| Compound | Symmetry | System | Functional | Result |
|---|---|---|---|---|
| Bi3InMo2O12 | C2/c | at 600 kelvin | DFT-r2SCAN | lattice thermal conductivity κL 1.1 W/mK; lattice thermal conductivity κ_pure of isotopically pure material 1.1 W/mK; lattice thermal conductivity at a grain size of 100 nm 1.0 W/mK; lattice thermal diffusivity (D_lat) 0.39 mm²/s; isochoric heat capacity Cv 2.69 MJ/(m³ K); Cv-weighted anharmonic phonon linewidth as % of frequency 7.2 |
| Sc2CoSi2 | C2/m | scandium 2p core state, reference: scandium, in space group 194 | DFT-r2SCAN | binding energy relative to the Fermi level 398.30 eV; core-level shift 0.00 eV; initial-state core-level shift -0.23 eV; BE shift due to core-hole screening 0.23 eV |
| delafossite AgInO2 | R-3m | - | DFT-r2SCAN | dω/dP of the highest-frequency phonon 6.6 cm-1/GPa; −∂ln ν/∂ln V for the topmost phonon mode 1.33; minimum phonon Gruneisen parameter with a low-frequency cutoff of 50 cm-1 -0.7; bulk modulus (K) 122 GPa |
| Ni2Si(P2O7)2 | C2/c | at 600 K | r²SCAN+U | phonon frequency below which 50% of the heat is carried for a grain size of 100 nm 75 1/cm; phonon frequency below which 90% of the heat is carried for a grain size of 100 nm 506 1/cm |